First-principles data

- the reaction MoH2Cp2* → MoH2(cyclo[CCHCHCHCH])(Cp)* + H* on Mo(111): rev-vdW-DF2 (remark: this method missed its lab check; it probably has a faster way to split; only an estimate, as no saddle converged; further bonds break past the saddle) TS energy vs. gas-phase reactant -3.99 eV
- N2H4* → 2 NH2* over ruthenium(10-15) bearing 1.8 (EtCp) per nm², 1.69 nm² cell: r²SCAN+rVV10//rev-vdW-DF2 (remark: the same calculation in rev-vdW-DF2 missed its lab check on clean surfaces' barriers; any barrier to entering the layer is left out) TS energy vs. gas-phase reactant -1.35 eV
- reaction Si2Cl6* → 2 SiCl3* on Co/Si-terminated CoSi(100) precovered with 3.4 PF3 per nm², 1.17 nm² cell: RPBE//rev-vdW-DF2 (remark: the barrier may be far too high, as the path may not begin at the reactant's lowest pose; further bonds break past the saddle) TS energy vs. gas-phase reactant 3.73 eV, transition-state energy relative to that on the clean surface, both referenced to the gas phase 3.12 eV
- reaction Al(CH3CH(CH2)CH3)2(Me-amd)* → Al(CH3CH(CH2)CH3)(Me-amd)* + CH3CH(CH2)CH3* on Al/Cu-terminated η2-CuAl(001) (axes b < c < a), Me-amd: N,N'-dimethylacetamidinate: RPBE//rev-vdW-DF2 TS energy vs. gas-phase reactant 0.56 eV
- RhF6* → RhF5* + F* on Rh-precovered Al/Rh-terminated RhAl(110) (15.8 Rh/nm²), 1.01 nm² cell: RPBE//rev-vdW-DF2 (remark: the surface itself rearranges) TS energy vs. gas-phase reactant -2.50 eV
- surface step SiH3N(CH3)2* → SiH2N(CH3)2* + H* on the Ni termination of δ-Ni2Si(100) (cell axes b < a < c) covered beforehand with 5.7 CO per nm², 1.05 nm² cell: optB88-vdW//rev-vdW-DF2 (remark: the same calculation in rev-vdW-DF2 missed its lab check on clean surfaces' barriers; the layer rearranges into a higher form than its reference, and a lower one may exist) TS energy vs. gas-phase reactant -1.54 eV, transition-state energy relative to that on the clean surface, both referenced to the gas phase 0.44 eV
- HCOOH* → HCOO* + H* on Rh(211) already carrying 2.8 × 10¹⁴ CH2CHCH2/cm², 1.07 nm² cell: r²SCAN+rVV10//rev-vdW-DF2 (remark: the same calculation in rev-vdW-DF2 missed its lab check on clean surfaces' barriers; any barrier to entering the layer is left out; the slab's lower magnetic state isn't used) TS energy vs. gas-phase reactant -0.53 eV
- reaction Sc(MeCp)3* → Sc(cyclo[C(CH2)CHCHCHCH])(MeCp)2* + H* on Al/Sc-terminated Al3Sc(111) precovered with 6.9 H per nm², 2.03 nm² cell: RPBE//rev-vdW-DF2 (remark: the barrier may be too high, as the path starts above the reactants' lowest state; the search may have missed a lower arrangement of the layer; any barrier to entering the layer is left out) TS energy vs. gas-phase reactant 1.68 eV
- the reaction Si2H6* → SiH3SiH2* + H* on Si-terminated NbSi2(10-12) precovered with 7.8 CH3 per nm², 1.53 nm² cell: optB88-vdW//rev-vdW-DF2 (remark: the same calculation in rev-vdW-DF2 missed its lab check on clean surfaces' barriers; the surface itself rearranges; the layer rearranges into a higher form than its reference, and a lower one may exist; may include a further rebuilding of the surface; any barrier to entering the layer is left out; only an estimate, as no saddle converged) TS energy vs. gas-phase reactant 0.01 eV
- reaction Cu(P(CH3)3)(Cp)* → Cu(Cp)* + P(CH3)3* on Al/Cu-terminated θ-CuAl2(101): RPBE//rev-vdW-DF2 TS energy vs. gas-phase reactant 0.24 eV
- surface reaction SiH2I2_ad → SiH2I_ad + I_ad on Si-terminated MoSi2(112) (tetragonal phase) in the presence of 8.1 coadsorbed Cl per nm², 1.24 nm² cell: rev-vdW-DF2 (remark: this method missed its lab check on clean surfaces' barriers; the layer has a lower arrangement that the search missed; the surface itself rearranges; the layer rearranges into a higher form than its reference, and a lower one may exist; may include a further rebuilding of the surface; the barrier may be too low, as DFT didn't follow the whole path) TS energy vs. gas-phase reactant 1.75 eV
- the reaction Co(Me-amd)2* → Co(CH3NC(CH2)NCH3)(Me-amd)* + H* on Si-terminated CoSi2(111) precovered with 5.4 CH3 per nm², 1.49 nm² cell, Me-amd: N,N'-dimethylacetamidinate: rev-vdW-DF2 (remark: this method missed its lab check on clean surfaces' barriers; the surface itself rearranges) TS energy vs. gas-phase reactant -1.48 eV, transition-state energy relative to that on the clean surface, both referenced to the gas phase 1.94 eV